Q: What does HSE06+D3 give for a nanosheet of MoWS<sub>3</sub>Se (Pmc2<sub>1</sub>, #26) (1-layer)?
A: The theoretical energy band gap is 2.29 eV.

Task: estimate the DD-RSH-CAM result for Y2Zr2O7 (C2/m).
Answer: theoretical energy band gap 7.42 eV

Task: estimate the r²SCAN result for a Sn<sub>2</sub>Pb<sub>3</sub>SeTe<sub>4</sub>(100) slab (Imm2, #44) (slab thickness = 6.7 Å).
Answer: theoretical energy band gap 0.00 eV

Task: estimate the HSEsol result for Zn<sub>2</sub>Mg<sub>2</sub>S<sub>3</sub>Se (P4/mmm, #123) (remark: doubtful).
Answer: theoretical energy band gap 0.28 eV

Task: estimate the HSE result for a Bi<sub>2</sub>Mn<sub>2</sub>Ca(010) slab (P2<sub>1</sub>/m, #11) (slab thickness = 4.0 Å) (remark: not the ground state).
Answer: theoretical energy band gap 0.00 eV

Q: What does HSE03 give for a SnTi<sub>2</sub>N(11-20) slab (P6<sub>3</sub>/mmc, #194) (slab thickness = 7.8 Å)?
A: The theoretical energy band gap is 0.00 eV.

Task: estimate the HISS+SOC result for the (100) surface of AgIn2AsSe2 (I-4m2) (10.7 Å film).
Answer: theoretical energy band gap 0.43 eV

Task: estimate the HSE result for a TaAlCa<sub>2</sub>O<sub>6</sub>(010) slab (P2<sub>1</sub>/c, #14) (slab thickness = 10.8 Å).
Answer: theoretical energy band gap 4.94 eV